Computed values

optB88-vdW run on Ti3SiGe4 [P3m1], on the lattice of Sn3SiGe4 finished: computed minimum direct band gap = 0.254 eV
DFT (LDA) run on La₂PbHfO₆ [R-3, rhombohedral] finished: direction-averaged hole mass m_h (harmonic mean) = 0.898 mₑ